Simulation summary

## normal O site near the interface of an amorphous HfO₂ film on amorphous InGaZn₄O₇, 1.0 Å into the amorphous HfO2 from interface 1, total charge +1, reaction: O-H → H on another O, sought towards the channel's middle
DFT (r2SCAN) results
remark: one path at one site in one model; only H's modes are counted, with one too many at the saddle; not checked against measurements
zero-point energy contribution to the forward reaction barrier for hydrogen (¹H): -0.101 eV
forward-barrier shift from zero-point motion with deuterium: -0.072 eV
ΔZPE of the reverse barrier with hydrogen: -0.103 eV
ZPVE correction to the reverse reaction barrier with D: -0.073 eV
zero-point energy correction to the reaction energy, with hydrogen: 0.002 eV
ZPE correction to the reaction energy (D): 0.001 eV